First-principles data

α-cristobalite SiO2(101) with 4.9 single silanols per nm², band of the bend of OH bonded to Si (mixed with the Si-O stretch of OH bonded to Si; motion of the slab's own bonds; one mode per cell) at the reacting site before the step O-H* + Ir(MeCp)(chd) → O-Ir(chd)* + MeCpH (chd = 1,3-cyclohexadiene), 1.6 nm² cell | PBEsol (remark: not checked against measurements; rough, from few k-points) | infrared band strength per cell, summed over the two in-plane axes 97 km/mol